First-principles data

| formula | symmetry | case | method | remark | surface formation energy [J/m^2] |
|---|---|---|---|---|---|
| Lu2Co3Ga | P63/mmc | (10-12) surface plane | DFT (r2SCAN) | - | 1.6 |
| Ta3Co3GaSiAs | C2221 | (310) surface, no spin | DFT (r2SCAN) | - | 2.8 |
| Ta3Fe4AlSb2 | P3m1 | (10-14) surface plane, spin-restricted | DFT (r2SCAN) | may be polar | 2.4 |
| BiAuO3 | Pbcm | (100) surface plane | DFT (r2SCAN) | - | 0.4 |
| In14WN16 | Pmn21 | (130) surface plane | DFT (r2SCAN) | - | 1.4 |
| PbY8Ta3O21 | C2 | (001) surface plane | DFT (r2SCAN) | may be polar | 1.2 |
| RuIr | P-6m2 | (10-12) surface plane | DFT (r2SCAN) | - | 3.2 |
| Sr23AgZr4O32 | Cmmm | (001) surface plane | DFT (r2SCAN) | - | 0.6 |